According to HISS, an O vacancy near the interface of SiO₂ on strain-relaxed Si₀.₂₅Ge₀.₇₅(001) (1.5 Å into the amorphous SiO2 from interface 1, at a site bonded to 2 Si) (remark: one site in one model; one charge is only metastable; not converged with the cell's size; the same calculation in HSE06 missed its lab check) has an E_t − E_v (+2/+1), Si₀.₂₅Ge₀.₇₅ of -0.41 eV and an E_t − E_v (+2/0), Si₀.₂₅Ge₀.₇₅ of -1.11 eV.